Computed values

We ran PET-OMAD-S+D3(BJ) (machine-learned potential) on ordered Ge₀.₅Sn₀.₅O₂ (P2₁/c) and found that its orientation-averaged phonon thermal conductivity at 300 K is 19.74 W/m-K and its average lattice thermal conductivity of the isotopically pure crystal at 300 K is 20.52 W/m-K.
When Li2MgZnAs2 (P-4m2) (1 + 1 superlattice) is calculated with r²SCAN, the orientation-averaged phonon thermal conductivity at 300 K is 5.592 W/m-K, the κL perpendicular to c at 300 K is 5.879 W/m-K, the phonon thermal conductivity along the c-axis at 300 K is 5.018 W/m-K and the average lattice thermal conductivity of the isotopically pure crystal at 300 K is 5.810 W/m-K.